Computed values

r2SCAN+rVV10 gives AlLiGeS4 (1 1 0) (I-4) an E_surf of 0.77 J/m². r2SCAN predicts that fluorite-type platinum dialuminide (1 1 1) (Fm-3m) has an E_surf of 1.29 J/m².